We ran rev-vdW-DF2 on Sn2GeS6 (P-3m1) and found that its volume is 22 Å³/atom.
We ran PBEsol+U on cubic Mn3B7O13Br boracite (spins parallel) and found that its largest atomic spin magnetic moment is 4.164 Bohr magnetons.